Computed values

At the r²SCAN level, an O atom (bonded to 1 In and 2 Ga; 3.66 Å from the defect) at an O vacancy (charge 0; the missing O was bonded to 1 In, 1 Ga and 1 Zn; nearest metals Ga at 1.8 Å, In at 2.1 Å, Zn at 2.4 Å, Ga at 2.8 Å and Ga at 3.2 Å) in amorphous InGaZnO4 (remark: such values missed their lab check; a learned potential made the glass; it may ionize in a larger cell) shows a ¹⁷O NMR quadrupolar coupling parameter C_Q of 4.21 MHz and a η (EFG) of 0.37.